## hydroxylated monoclinic HfO2(-111), with 2.3 terminal OH and 2.3 bridging OH per nm², after 3.1 exchanges per nm² of OH for Cl, one impact of a neutral 25 eV Ar atom, incident along the normal, on a line that passes 0.33 Å from Hf 1.4 Å below the top and 1.66 Å from O 0.9 Å below the top, slab at 0 K, depths below the host's highest atom, negative above it
r²SCAN molecular dynamics results
remark: one trajectory, not a mean
projectile kinetic energy E_k at time 38 fs: 9.01 eV
projectile kinetic energy E_k at time 47 fs: 11.48 eV
projectile kinetic energy E_k at time 56 fs: 11.58 eV
projectile kinetic energy E_k at time 65 fs: 11.60 eV
projectile kinetic energy E_k at time 83 fs: 11.67 eV
projectile kinetic energy E_k at time 92 fs: 11.68 eV

## rearranged form of amorphous Si3N4 with NH2 and NH, one impact of a neutral 25 eV O atom, incident along the normal, on a line that passes 1.12 Å from N 4.2 Å below the top and 0.41 Å from Si 5.2 Å below the top, slab at 0 K, depths below the host's highest atom, negative above it
r²SCAN molecular dynamics results
remark: one trajectory, not a mean; a learned potential made the glass
projectile kinetic energy E_k at time 22.2 fs: 25.79 eV
projectile kinetic energy E_k at time 25.7 fs: 25.13 eV
projectile kinetic energy E_k at time 31.1 fs: 7.20 eV
projectile kinetic energy E_k at time 37 fs: 7.05 eV
projectile kinetic energy E_k at time 65.2 fs: 3.10 eV
projectile kinetic energy E_k at time 123.9 fs: 0.40 eV

## bare TiN(100) surface, one impact of a neutral 5 eV O atom, incident along the normal, aimed at a point 0.1 Å from the highest Ti atom, on a line that passes 0.10 Å from Ti 0.2 Å below the top and 0.10 Å from N 2.2 Å below the top, slab at 0 K, at the moment of the greatest force on the projectile
r²SCAN molecular dynamics results
remark: the total energy wasn't well conserved; one trajectory, not a mean
E_kin of the projectile: 0.02 eV

## clean Si(100) surface with the p(2×2) buckled-dimer reconstruction, one impact of a neutral 5 eV F atom, normally incident on a substrate at 0 K, aimed 0.1 Å off the outermost silicon atom, along a line 0.10 Å from top-layer silicon and 1.82 Å from silicon 1.4 Å beneath the top, depths from the outermost substrate atom, negative on the vacuum side
r²SCAN molecular dynamics results
remark: the total energy wasn't well conserved; one trajectory, not a mean
projectile kinetic energy E_k at time 94.4 fs: 0.15 eV
projectile kinetic energy E_k at time 127.4 fs: 0.83 eV
projectile kinetic energy E_k at time 169.5 fs: 0.61 eV
projectile kinetic energy E_k at time 217.5 fs: 0.93 eV
projectile kinetic energy E_k at time 237.3 fs: 0.67 eV
projectile kinetic energy E_k at time 297.3 fs: 0.23 eV

## Mo(110)-(2×1)-O, 0.5 ML O in threefold hollow sites, one impact of a neutral 35 eV Ar atom, incident along the normal, on a line that passes 0.97 Å from Mo 0.1 Å below the top and 1.70 Å from Mo at the top, slab at 0 K, depths below the host's highest atom, negative above it
r²SCAN molecular dynamics results
remark: one trajectory, not a mean
projectile kinetic energy E_k at time 1 fs: 35.04 eV
projectile kinetic energy E_k at time 6 fs: 35.00 eV
projectile kinetic energy E_k at time 11 fs: 34.74 eV
projectile kinetic energy E_k at time 16 fs: 33.48 eV
projectile kinetic energy E_k at time 21.1 fs: 26.77 eV
projectile kinetic energy E_k at time 25.4 fs: 13.59 eV

## slab of Si0.5Ge0.5(100)-(2×1) with one Cl at each end of every surface dimer, one impact of a neutral 50 eV Ar atom, incident 75° off normal, on a line 1.85 Å from Cl 1.9 Å above the top and 1.08 Å from Cl 2.0 Å above the top, slab at 0 K, depth measured down from the highest host atom, negative above it
r²SCAN molecular dynamics results
remark: one trajectory, not a mean
projectile kinetic energy E_k at time 180.9 fs: 43.11 eV

## siloxane-terminated bare α-quartz SiO2(0001), one impact of a neutral 25 eV Ar atom, incident along the normal, aimed at a point 0.1 Å from the highest Si atom, on a line that passes 1.57 Å from O at the top and 1.51 Å from O 0.1 Å below the top, slab at 0 K, depths below the host's highest atom, negative above it
r²SCAN molecular dynamics results
remark: one trajectory, not a mean
projectile kinetic energy E_k at time 1.2 fs: 25.03 eV
projectile kinetic energy E_k at time 7.1 fs: 24.85 eV
projectile kinetic energy E_k at time 13.1 fs: 23.39 eV
projectile kinetic energy E_k at time 19.5 fs: 16.23 eV
projectile kinetic energy E_k at time 24.4 fs: 5.15 eV
projectile kinetic energy E_k at time 38.5 fs: 1.69 eV

## bare MgO(100), one impact of a neutral 50 eV Ar atom, incident along the normal, on a line that passes 1.09 Å from O at the top and 1.11 Å from Mg at the top, slab at 0 K, depths below the host's highest atom, negative above it
r²SCAN molecular dynamics results
remark: the total energy wasn't well conserved; one trajectory, not a mean
projectile kinetic energy E_k at time 23.1 fs: 18.41 eV
projectile kinetic energy E_k at time 32.2 fs: 8.10 eV
projectile kinetic energy E_k at time 125.9 fs: 1.44 eV
projectile kinetic energy E_k at time 169.5 fs: 6.48 eV
projectile kinetic energy E_k at time 202.3 fs: 7.77 eV
projectile kinetic energy E_k at time 234.2 fs: 7.74 eV

## clean (110) surface of tungsten, one impact of a neutral 75 eV Ar atom, normal incidence, aimed 0.1 Å from the center of the widest gap in the top layer, impact parameters 1.57 and 1.73 Å to two top-layer W atoms, slab temperature 0 K, depth measured from the topmost host atom (negative above it)
r²SCAN molecular dynamics results
remark: one trajectory, not a mean
projectile kinetic energy E_k at time 0.7 fs: 75.02 eV
projectile kinetic energy E_k at time 4.1 fs: 74.92 eV
projectile kinetic energy E_k at time 7.5 fs: 74.48 eV
projectile kinetic energy E_k at time 11 fs: 73.06 eV
projectile kinetic energy E_k at time 14.4 fs: 69.20 eV
projectile kinetic energy E_k at time 18.1 fs: 57.59 eV

## ML WSe2, one impact of a neutral 25 eV H atom, 0° (normal) incidence, 0.51 Å from Se at the surface top and 1.48 Å from W 1.7 Å below the top, 0 K, depth below the topmost host atom, negative for positions above it
r²SCAN molecular dynamics results
remark: the pseudopotentials make the closest collision's repulsion too low; one trajectory, not a mean
projectile kinetic energy E_k at time 0.1 fs: 25.04 eV
projectile kinetic energy E_k at time 1 fs: 25.07 eV
projectile kinetic energy E_k at time 1.9 fs: 25.06 eV
projectile kinetic energy E_k at time 2.9 fs: 24.36 eV
projectile kinetic energy E_k at time 4.1 fs: 9.88 eV
projectile kinetic energy E_k at time 5.2 fs: 23.24 eV

## ML MoS2, one impact of a neutral 50 eV Ar atom, incident axis tilted 75° from the surface normal, two top-layer S atoms 1.74 and 1.81 Å off axis, slab T = 0 K, depth from the top host atom (+ below, − above)
r²SCAN molecular dynamics results
remark: one trajectory, not a mean
projectile kinetic energy E_k at time 26 fs: 49.53 eV
projectile kinetic energy E_k at time 30.2 fs: 49.45 eV
projectile kinetic energy E_k at time 44.6 fs: 45.45 eV
projectile kinetic energy E_k at time 51.6 fs: 46.42 eV
projectile kinetic energy E_k at time 77.8 fs: 44.92 eV
projectile kinetic energy E_k at time 99.6 fs: 46.53 eV